Simulation summary

Crystal	Symmetry	System	Theory	Remark	Result
trigonal Ta₂WAlC₂	P3m1	neutral tungsten monovacancy (V_W) (6-fold site), 48-atom cell	PBEsol	-	electronic DOS in a window of about ±0.4 eV centered on the Fermi energy 0.281 states/eV per atom
trigonal TaNb₄VC₃	P3m1	nitrogen incorporated on the carbon sublattice (N_C) (next to 3 Nb and 3 V), 1 in 12	HSE06	-	electronic DOS in a window of about ±0.4 eV centered on the Fermi energy 0.287 states/eV per atom
hexagonal Cd₂Cu₃Ga	P6₃/mmc	-	optB86b-vdW	doubtful	electronic DOS in a window of about ±0.4 eV centered on the Fermi energy 0.195 states/eV per atom
tetragonal MoCoNi₂	I4/mmm	-	BEEF-vdW	-	electronic DOS in a window of about ±0.4 eV centered on the Fermi energy 1.093 states/eV per atom
cubic ordered FeGa₀.₅Al₀.₅	Fm3̄m	-	r²SCAN	-	electronic DOS in a window of about ±0.4 eV centered on the Fermi energy 1.073 states/eV per atom; spin polarisation in the vicinity of the Fermi level -72.47 %; largest local spin magnetic moment μ_spin 2.418 μ_B
orthorhombic SrPdAuGa₂	Cmme	platinum incorporated on the palladium sublattice (Pt_Pd), 1 in 6	PBEsol	-	electronic DOS in a window of about ±0.4 eV centered on the Fermi energy 0.498 states/eV per atom
MAX-phase Zr₂InN	-	aluminum incorporated on the indium sublattice (Al_In), 1 in 8	PBEsol	-	electronic DOS in a window of about ±0.4 eV centered on the Fermi energy 0.391 states/eV per atom
tetragonal BaCuNiP₄	I4̄m2	-	r²SCAN	-	electronic DOS in a window of about ±0.4 eV centered on the Fermi energy 0.233 states/eV per atom; energy of mixing ΔE_mix (reference states: BaNi₂P₄ and BaCu₂P₄, both in space group I4/mmm) -17.11 meV/atom
AlB2-type TaB₂	-	antimony incorporated on the tantalum sublattice (Sb_Ta), 12.5% Sb	PBEsol	-	electronic DOS in a window of about ±0.4 eV centered on the Fermi energy 0.324 states/eV per atom
Hf3ZrO	Pm-3m	N substituting for O, 12.5% N	PBEsol	-	electronic DOS in a window of about ±0.4 eV centered on the Fermi energy 0.746 states/eV per atom
trigonal Pt₃Pd₃Ge₂Si	P3	neutral germanium monovacancy (V_Ge) (3-fold site), 27-atom cell	optB88-vdW	-	electronic DOS in a window of about ±0.4 eV centered on the Fermi energy 0.368 states/eV per atom
tetragonal Pd₅HgSe	P4/mmm	neutral mercury monovacancy (V_Hg), 28-atom cell	r²SCAN	-	electronic DOS in a window of about ±0.4 eV centered on the Fermi energy 0.436 states/eV per atom
cubic MgIr₂In	Fm3̄m	-	HSE06	-	electronic DOS in a window of about ±0.4 eV centered on the Fermi energy 0.240 states/eV per atom
monoclinic LaCrOSe₂	C2/m	tin incorporated on the chromium sublattice (Sn_Cr) (12-fold site), 1 in 6	r²SCAN	-	electronic DOS in a window of about ±0.4 eV centered on the Fermi energy 0.117 states/eV per atom; spin polarisation in the vicinity of the Fermi level 17.38 %; total spin magnetic moment of the cell 14.74 μ_B; largest local spin magnetic moment μ_spin 3.139 μ_B
Cr₂GaC MAX phase	P6₃/mmc	lead incorporated on the gallium sublattice (Pb_Ga), 25% Pb	PBEsol+SOC	-	electronic DOS in a window of about ±0.4 eV centered on the Fermi energy 0.974 states/eV per atom; total spin magnetic moment of the cell 0.770 μ_B; largest local spin magnetic moment μ_spin 0.405 μ_B; largest absolute orbital contribution to an atom's magnetic moment 0.004 μ_B
tetragonal Sc₈InS₄	I4/m	neutral scandium monovacancy (V_Sc) (site 1 of 2), 26-atom cell	r²SCAN	-	electronic DOS in a window of about ±0.4 eV centered on the Fermi energy 0.694 states/eV per atom
cubic ZrNbW₄	F4̄3m	-	r²SCAN	-	electronic DOS in a window of about ±0.4 eV centered on the Fermi energy 0.527 states/eV per atom
tetragonal WRu₃CoSi₅	P4mm	-	HSE06	-	electronic DOS in a window of about ±0.4 eV centered on the Fermi energy 0.344 states/eV per atom
orthorhombic Nb₂MoReS₈	Imm2	selenium incorporated on the sulfur sublattice (Se_S) (site 3 of 4), 1 in 16	r²SCAN+D3(BJ)	doubtful: the average over energy may be far from the value at the Fermi level itself, and can even change the other way	electronic DOS in a window of about ±0.4 eV centered on the Fermi energy 0.459 states/eV per atom
orthorhombic Ag₁₄GaGe	Amm2	neutral silver monovacancy (V_Ag) (site 3 of 7), 32-atom cell	LDA	-	electronic DOS in a window of about ±0.4 eV centered on the Fermi energy 0.293 states/eV per atom
tetragonal MgLaZnIn₂	I4̄m2	silver incorporated on the indium sublattice (Ag_In), 1 in 10	r²SCAN	-	electronic DOS in a window of about ±0.4 eV centered on the Fermi energy 0.391 states/eV per atom
hexagonal PuCl₃	P6₃/m	calcium incorporated on the plutonium sublattice (Ca_Pu), 1 in 6	N12	doubtful	electronic DOS in a window of about ±0.4 eV centered on the Fermi energy 1.052 states/eV per atom; spin polarisation in the vicinity of the Fermi level 100 %
TiMoN	P4/nmm	neutral Ti vacancy, 24-atom cell	r²SCAN	-	electronic DOS in a window of about ±0.4 eV centered on the Fermi energy 0.496 states/eV per atom
cubic MgScNi₄	F4̄3m	-	PBEsol	-	electronic DOS in a window of about ±0.4 eV centered on the Fermi energy 0.828 states/eV per atom